Calculated properties

ZnCdO2 (space group P4/mmm) by RPBE => formation energy per atom -1.07 eV/atom